Computed values

Compound, Symmetry, Case, experiment, Functional, Remark, Result
monoclinic HfNb2Zr2N5, "Cm, No. 8", -, -, DFT-PBE, doubtful: the cell and its end members may not have kept one structure, "E_mix (ref. Hf3Zr2N5 and Nb3Zr2N5, both C2/m) -11.29 meV atom⁻¹"
cubic ordered LiBr0.75Cl0.25, "Pm-3m, No. 221", -, -, DFT-PBEsol, -, calculated density 3.317 g/cc; average nearest-neighbor distance 2.666 Å; cell length a 5.333 Å; average distance between Br and its 6 nearest neighbours 2.666 Å; average distance between Cl and its 6 nearest neighbours 2.666 Å
zinc-blende MgSe, F-43m, -, band gap 4.0 eV (zincblende), DFT-PBE, -, computed VBM–CBM gap 2.6 eV
WGe2, Immm, "Hf substituting for W, under +0.8% of biaxial strain in the (100) plane, 1 in 9", -, DFT-r2SCAN, -, average DOS within approximately ±0.4 eV of the Fermi level 0.282 states/eV per atom